compound	space group	system	theory	remark	result
GaAgSSe	-	two-dimensional crystal	DFT-PBE	-	density of states within about 0.2 eV of the Fermi level 0.741 states/eV per atom; mean in-plane Young's modulus of the sheet 22.89 N/m
Sn2Cu3Ni3	Pmm2	-	DFT (LDA)	-	density of states within about 0.2 eV of the Fermi level 0.513 states/eV per atom
ZnAg6Mg	P4/mmm	-	DFT-r2SCAN	-	density of states within about 0.2 eV of the Fermi level 0.254 states/eV per atom
BiRuFe2O6	R3	-	DFT (LDA)	doubtful	density of states within about 0.2 eV of the Fermi level 0.640 states/eV per atom; spin polarisation near the Fermi level -60.40 %; largest spin moment on one atom 3.442 μB